Calculated properties

sodium lithium cobalt sulfide NaLiCoS₂ (space group Cm, #8)
functional: r²SCAN
density: 2.881 g/cm³
mean distance to the nearest neighbour: 2.414 Å
lattice constant a: 6.758 Å
lattice constant b: 3.911 Å
lattice constant c: 6.673 Å
β of the conventional cell: 90.07 °

manganese tantalum niobium oxide Mn₄TaNbO₉ (space group P3c1, #158)
functional: r²SCAN
density: 6.045 g/cm³
mean distance to the nearest neighbour: 1.998 Å
lattice constant a: 5.323 Å
lattice constant c: 14.28 Å
mean distance from the Mn site to its 6 nearest neighbours: 2.197 Å

hafnium molybdenum sulfide HfMo₂S₈ (space group C2/m, #12)
functional: r²SCAN+rVV10
density: 4.218 g/cm³
mean distance to the nearest neighbour: 2.238 Å
lattice constant a: 10.84 Å
lattice constant b: 7.406 Å
lattice constant c: 6.167 Å
β of the conventional cell: 94.60 °

gallium titanium tin nitride Ga₃TiSn₂N₂ (space group P3m1, #156)
functional: r²SCAN
density: 5.329 g/cm³
mean distance to the nearest neighbour: 2.514 Å
lattice constant a: 3.172 Å
lattice constant c: 18.69 Å
mean distance from the Ga site to its 3 nearest neighbours: 2.717 Å

lead diselenide (PbSe₂) (space group Pnma, #62)
functional: r²SCAN
density: 6.402 g/cm³
mean distance to the nearest neighbour: 2.614 Å
lattice constant a: 12.94 Å
lattice constant b: 5.362 Å
lattice constant c: 5.460 Å
mean distance from the Se site to its first shell of neighbours: 2.900 Å

ZnPb₃Se₃Te (space group Pm, #6)
functional: r²SCAN
density: 6.262 g/cm³
mean distance to the nearest neighbour: 2.707 Å
lattice constant a: 6.471 Å
lattice constant b: 4.512 Å
lattice constant c: 9.552 Å
β of the conventional cell: 90.93 °

ZnHgMg₂SeTe₃ (space group Amm2, #38)
functional: HSE
density: 5.191 g/cm³
mean distance to the nearest neighbour: 2.640 Å
lattice constant a: 8.897 Å
lattice constant b: 8.859 Å
lattice constant c: 12.60 Å

In₂Al₂NPAs₂ (space group C2, #5)
functional: r²SCAN
density: 4.713 g/cm³
mean distance to the nearest neighbour: 2.238 Å
lattice constant a: 7.867 Å
lattice constant b: 10.84 Å
lattice constant c: 7.909 Å
β of the conventional cell: 90.42 °

beryllium cadmium zinc selenide Be₂CdZn₂Se₅ (space group I4̄m2, #119)
functional: r²SCAN
density: 5.063 g/cm³
mean distance to the nearest neighbour: 2.378 Å
lattice constant a: 3.892 Å
lattice constant c: 28.42 Å
mean distance from the Be site to its 4 nearest neighbours: 2.293 Å

AlIn₃P₂Sb₂ (space group Amm2, #38)
functional: r²SCAN
density: 4.891 g/cm³
mean distance to the nearest neighbour: 2.572 Å

C₆H₈N₂Se₂ (space group P2₁/c, #14)
functional: r²SCAN+D3(BJ)
density: 2.170 g/cm³
mean distance to the nearest neighbour: 1.287 Å
lattice constant a: 3.757 Å
lattice constant b: 12.16 Å
lattice constant c: 8.931 Å
β of the conventional cell: 93.75 °

intermetallic Ni₂Cu₃Au₃ (space group P2/m, #10)
functional: r²SCAN
density: 13.55 g/cm³
mean distance to the nearest neighbour: 2.590 Å
lattice constant a: 4.492 Å
lattice constant b: 2.771 Å
lattice constant c: 8.946 Å
β of the conventional cell: 98.32 °

lead tin mercury sulfide Pb₂Sn₂HgS₅ (space group R3m, #160)
functional: GGA-PBEsol
density: 7.075 g/cm³
mean distance to the nearest neighbour: 2.852 Å
lattice constant a: 4.088 Å
lattice constant c: 49.27 Å
mean distance from the Hg site to its 6 nearest neighbours: 2.785 Å

Ag2FeGeSe4 (space group Pmn21)
functional: GGA-PBEsol
remark: not the ground state
density: 5.755 g/cm³
mean distance to the nearest neighbour: 2.427 Å
lattice constant a: 7.868 Å
lattice constant b: 7.177 Å
lattice constant c: 6.745 Å
mean distance from the Ag site to its 4 nearest neighbours: 2.598 Å

Ti2Ge3 (space group C2/m)
functional: r²SCAN
density: 6.438 g/cm³
mean distance to the nearest neighbour: 2.613 Å
lattice constant a: 9.308 Å
lattice constant b: 3.696 Å
lattice constant c: 6.226 Å
β of the conventional cell: 130.9 °

HfPd3Te2Se6 (space group P1)
functional: r²SCAN
density: 7.181 g/cm³
mean distance to the nearest neighbour: 2.557 Å
lattice constant a: 6.783 Å
lattice constant b: 6.954 Å
lattice constant c: 7.556 Å
mean distance from the Hf site to its 6 nearest neighbours: 2.709 Å

CuScSO (space group R3m, #160)
functional: GGA-PBEsol
density: 4.035 g/cm³
mean distance to the nearest neighbour: 1.975 Å
lattice constant a: 3.432 Å
lattice constant c: 18.95 Å
mean distance from the Sc site to its 3 nearest neighbours: 2.146 Å

francium silver copper sulfide FrAgCu₂S₂ (space group C2/c, #15), chemically ordered, P1̄
functional: r²SCAN
density: 4.864 g/cm³
mean distance to the nearest neighbour: 2.446 Å
lattice constant a: 9.487 Å
lattice constant b: 5.626 Å
lattice constant c: 13.36 Å
β of the conventional cell: 91.07 °

GaIn₄B₂Sb₇ (space group Imm2, #44)
functional: r²SCAN
density: 5.796 g/cm³
mean distance to the nearest neighbour: 2.559 Å
lattice constant a: 4.303 Å
lattice constant b: 30.57 Å
lattice constant c: 6.112 Å
mean distance from the Sb site to its first shell of neighbours: 2.624 Å

Cd₂BeSe₂Te (space group P3m1, #156)
functional: GGA-PBEsol
density: 5.498 g/cm³
mean distance to the nearest neighbour: 2.461 Å
lattice constant a: 4.184 Å
lattice constant c: 10.35 Å
mean distance from the Cd site to its 4 nearest neighbours: 2.637 Å

iridium germanide Ir₅Ge (space group C2/m, #12)
functional: GGA-PBEsol
density: 20.24 g/cm³
mean distance to the nearest neighbour: 2.702 Å
lattice constant a: 4.714 Å
lattice constant b: 8.173 Å
lattice constant c: 4.678 Å
β of the conventional cell: 109.7 °

AgIn3Sb2Se2 (space group P-4m2)
functional: r²SCAN
density: 5.607 g/cm³
mean distance to the nearest neighbour: 2.722 Å
lattice constant a: 4.506 Å
lattice constant c: 12.45 Å
mean distance from the Sb site to its 4 nearest neighbours: 2.808 Å

Ag5Ga3 (space group C2/m)
functional: r²SCAN
density: 9.181 g/cm³
mean distance to the nearest neighbour: 2.827 Å
lattice constant a: 12.55 Å
lattice constant b: 2.889 Å
lattice constant c: 9.486 Å
β of the conventional cell: 128.1 °

sodium lutetium rhodium antimonide NaLuRhSb (space group P4̄2m, #111)
functional: r²SCAN
density: 8.472 g/cm³
mean distance to the nearest neighbour: 2.915 Å
lattice constant a: 6.197 Å
lattice constant c: 8.630 Å